Computed values

When NaBiSe₂ (P4/mmm, no. 123) is calculated with DFT (PBE), the volumetric mass density is 6.119 g/cm^3 and the average nearest-neighbor distance is 2.907 Å. Experiment gives NaBiSe2 (NaCl type, disordered cations, Fm-3m) a density of 6.4 g/cm³ (powder, pycnometer).
When KSrN (P4₂/mmc, no. 131) is calculated with DFT (PBE), the volumetric mass density is 2.845 g/cm^3, the average nearest-neighbor distance is 2.632 Å, the cell length a is 4.907 Å, the unit cell dimension c is 6.824 Å and the average distance from the K site to its 2 nearest neighbors is 2.453 Å.
We ran DFT (PBEsol) on Au (Fm-3m) and found that its volumetric mass density is 19.18 g/cm^3, its average nearest-neighbor distance is 2.889 Å, its cell length a is 4.086 Å and its average distance from the Au site to its 12 nearest neighbors is 2.889 Å. Experimentally, it has a density of 19.32 g/cm³ (fcc, 273 K) and a = 4.08 Å (fcc).
When SbGa2Al3N6 (Cm) is calculated with DFT (PBEsol) (remark: doubtful: the cells may differ in a second way, such as a distortion that only some of them made, so their differences needn't come from the stated change), the volumetric mass density is 4.942 g/cm^3, the average nearest-neighbor distance is 1.921 Å, the cell length a is 5.600 Å, the b is 9.672 Å, the unit cell dimension c is 5.288 Å and the ∠(a, c) of the conventional cell is 90.23 °.
We ran DFT (PBEsol) on Mn₃AgZn₂ (Cmmm, no. 65) and found that its volumetric mass density is 8.115 g/cm^3, its average nearest-neighbor distance is 2.645 Å, its cell length a is 3.842 Å, its unit cell dimension c is 3.720 Å and its average distance from the Ag site to its 12 nearest neighbors is 2.706 Å.
When BaSrZr2O6 (Fm-3m) is calculated with DFT (LDA), the volumetric mass density is 5.967 g/cm^3, the average nearest-neighbor distance is 2.232 Å, the cell length a is 8.244 Å and the average distance from the Zr site to its 6 nearest neighbors is 2.061 Å.
When Al₇P₆As (Cm, no. 8) is calculated with DFT (PBEsol), the volumetric mass density is 2.566 g/cm^3, the average nearest-neighbor distance is 2.373 Å, the cell length a is 16.94 Å, the b is 3.891 Å, the unit cell dimension c is 9.522 Å and the ∠(a, c) of the conventional cell is 112.0 °.
We ran DFT (PBE) on TiZr2O6 (Immm) and found that its volumetric mass density is 5.685 g/cm^3, its average nearest-neighbor distance is 2.137 Å, its cell length a is 3.577 Å, its b is 5.028 Å, its unit cell dimension c is 10.60 Å and its average distance from the Ti site to its 8 nearest neighbors is 2.134 Å.